Simulation summary

cubic K2CaMgH6 (Fm-3m, no. 225) by r²SCAN -> mean Bader charge (K) 0.80 e, mean Bader charge (Ca) 1.48 e, mean Bader charge (Mg) 1.67 e, mean Bader charge (H) -0.79 e
tetragonal TaW4 (I4/m, no. 87) by r²SCAN -> mean Bader charge (Ta) 0.78 e, mean Bader charge (W) -0.19 e
C14H9ClF2O2S (P-1) by r2SCAN+rVV10 -> mean Bader charge (C) 0.05 e, mean Bader charge (H) 0.11 e, mean Bader charge (O) -1.37 e, mean Bader charge (S) 2.63 e, mean Bader charge (Cl) -0.23 e, mean Bader charge (F) -0.69 e
Rh2PtZn3 (P-3m1) by r²SCAN -> mean Bader charge (Rh) -0.42 e, mean Bader charge (Pt) -0.80 e, mean Bader charge (Zn) 0.55 e
tetragonal Sc4AgIn3 (P4/mmm, no. 123) by r²SCAN -> mean Bader charge (Sc) 1.35 e, mean Bader charge (Ag) -1.46 e, mean Bader charge (In) -1.31 e
AuSi (C2/m) by r²SCAN -> mean Bader charge (Au) -0.71 e, mean Bader charge (Si) 0.71 e
Y3Rh7Cu2 (R-3m) by r²SCAN -> mean Bader charge (Y) 1.73 e, mean Bader charge (Rh) -0.72 e, mean Bader charge (Cu) -0.09 e
monoclinic Ra3RhO6 (C2/m, no. 12) by r²SCAN -> mean Bader charge (Ra) 1.61 e, mean Bader charge (Rh) 2.01 e, mean Bader charge (O) -1.14 e
HfPdSb (Pnma) by r²SCAN -> mean Bader charge (Hf) 1.45 e, mean Bader charge (Pd) -0.82 e, mean Bader charge (Sb) -0.63 e
tetragonal Ru2ZrGa (P4/mmm, no. 123) by r²SCAN -> mean Bader charge (Ru) -0.91 e, mean Bader charge (Zr) 1.59 e, mean Bader charge (Ga) 0.24 e
GdPtSn (Pnma) by r²SCAN -> mean Bader charge (Gd) 1.62 e, mean Bader charge (Pt) -1.69 e, mean Bader charge (Sn) 0.07 e
cubic SrNiZn3 (Pm-3m, no. 221) by r²SCAN -> mean Bader charge (Sr) 1.36 e, mean Bader charge (Ni) -0.73 e, mean Bader charge (Zn) -0.21 e
quasi-skutterudite Ca3Rh4Sn13 by r²SCAN -> mean Bader charge (Ca) 1.39 e, mean Bader charge (Rh) -1.07 e, mean Bader charge (Sn) 0.01 e
monoclinic manganese(II) phosphide (C2/m, no. 12) by r²SCAN -> mean Bader charge (Mn) 0.77 e, mean Bader charge (P) -1.16 e
tetragonal Mg3Au2 (I4/mmm, no. 139) by r²SCAN -> mean Bader charge (Mg) 1.54 e, mean Bader charge (Au) -2.30 e
rhombohedral KAtF2 (R-3m, no. 166) by r²SCAN -> mean Bader charge (K) 0.91 e, mean Bader charge (At) 0.60 e, mean Bader charge (F) -0.75 e
trigonal MgAg2In2 (P-3m1, no. 164) by r²SCAN -> mean Bader charge (Mg) 1.54 e, mean Bader charge (Ag) -0.90 e, mean Bader charge (In) 0.12 e
monoclinic hafnium disulphide (P21/m, no. 11) by r²SCAN -> mean Bader charge (Hf) 2.24 e, mean Bader charge (S) -1.12 e
monoclinic La6SiAs2S3 (C2/m, no. 12) by r2SCAN+rVV10 -> mean Bader charge (La) 1.63 e, mean Bader charge (Si) -1.87 e, mean Bader charge (As) -1.74 e, mean Bader charge (S) -1.47 e
monoclinic Sc2Ti4Sn3C3 (C2/c, no. 15) by r²SCAN -> mean Bader charge (Sc) 1.58 e, mean Bader charge (Ti) 1.51 e, mean Bader charge (Sn) -0.93 e, mean Bader charge (C) -2.14 e
orthorhombic NpGa4 (Imma, no. 74) by r²SCAN -> mean Bader charge (Np) 1.20 e, mean Bader charge (Ga) -0.30 e
monoclinic Sr2La2MgMnO8 (C2/m, no. 12) by r2SCAN+U -> mean Bader charge (Sr) 1.59 e, mean Bader charge (La) 2.09 e, mean Bader charge (Mg) 1.74 e, mean Bader charge (Mn) 1.99 e, mean Bader charge (O) -1.39 e
hexagonal Y3Mg3CuAgAu (P-6, no. 174) by r²SCAN -> mean Bader charge (Y) 1.58 e, mean Bader charge (Mg) 1.26 e, mean Bader charge (Cu) -3.13 e, mean Bader charge (Ag) -2.45 e, mean Bader charge (Au) -2.93 e
C11H15AgCl2N2O6S (P21) by r2SCAN+rVV10 -> mean Bader charge (Cl) -0.23 e